Computed values

With transition-state theory on optB88-vdW//r2SCAN+rVV10 (no better than guessing on published processes), we obtain for the initial uptake of bis(ethylcyclopentadienyl)ruthenium after the inhibitor 3-hexyne (100 Pa; a full layer wherever it stays) on clean Ru(0001) vs. AlN(0001) with 75% of the surface Al atoms terminated by NH₂ and 25% by NH₃ (partial pressure of the precursor: 10 Pa) (remark: r2SCAN+rVV10 missed its lab check on sticking probabilities; first steps on ideal surfaces, not a film's selectivity; this approach missed its lab check on selectivity; uptake on AlN may be too low; uptake on Ru(0001) is rough) a log10 of the uptake rate on Ru(0001) over that on AlN (150 °C) of 15.2, a log10 of the uptake rate on Ru(0001) over that on AlN (250 °C) of 12.1 and a log10 of the uptake rate on Ru(0001) over that on AlN (350 °C) of 10.0.